Computed values

crystal; symmetry; system; theory; remark; result; experimental value
ordered Ge1.5Si1.5N4; Imm2, No. 44; C incorporated on the N sublattice (site 4 of 4), on 1 of 16 sublattice sites; DFT (r2SCAN); doubtful; "total spin moment ms of the cell 0.500 μB; maximum site-projected spin moment 0.140 μB"; -
ordered Hf0.75Zr0.25N; R-3m, No. 166; -; PET-MAD-S 1.6 (machine-learned potential); -; heat of formation -1.93 eV per atom; -
Sb2Se3; Pnma, No. 62; isolated sheet, N = 2 layers; DFT (LDA); -; E_vac − E_CBM 4.55 eV; Sb2Se3 (Pnma): electron affinity 4.15 eV
AlGaO3; Cm, No. 8; -; PBEsol+D3(BJ); doubtful: it includes the strain energy of another functional's geometry; heat of formation -2.48 eV per atom; -
Mg2RbAsSe; I-4m2, No. 119; neutral Rb self-interstitial, biaxially strained by -1% in the (001) plane (ordered-cell indices), supercell of 25 atoms; DFT-PBE; doubtful; "total spin moment ms of the cell 0.094 μB; maximum site-projected spin moment 0.011 μB"; -
AlNbO4; Pbcn; (010) surface, 5.6 Å film; r²SCAN+rVV10; -; E_vac − E_VBM 7.78 eV; -
ordered Sn0.5Ge0.5CrTe3; -; isolated sheet; hybrid DFT (HSE06); doubtful; E_vac − E_CBM 4.36 eV; -
Al2CuNiPt; P3m1, No. 156; -; revPBE; -; DOS near EF (about ±0.2 eV) 0.442 states/eV per atom; -
ordered Cd0.5Hg0.5Te(11-20) slab; P3m1, No. 156; 6.9 Å thick film; DFT-PBEsol; -; E_vac − E_CBM 3.85 eV; -
Zr2NbMoN4; Pmm2; Ta substituting for Nb, 1 in 4; DFT (LDA); -; "cell parameter a 3.005 angstrom; b-axis lattice constant 5.464 angstrom; cell length c 5.208 angstrom; average distance from the dopant site to its 6 nearest neighbors 2.207 angstrom; relative change in mean atomic volume -0.023 %"; -
ordered AlSe0.5S0.5; P63mc, No. 186; -; PBE+D3(BJ); -; wavenumber of the lowest-lying optical phonon at the Brillouin zone centre (negative if imaginary) 22.11 cm-1; -
Zr3CN; R3c, No. 161; -; optB88-vdW; -; heat of formation -1.27 eV per atom; -